First-principles data

r2SCAN run on KTaWO6 (011) [Ima2] finished: surface energy = 0.66 J/m²
r2SCAN run on Ca2Pd3Cu (02-21) [R-3m] finished: work function = 3.42 eV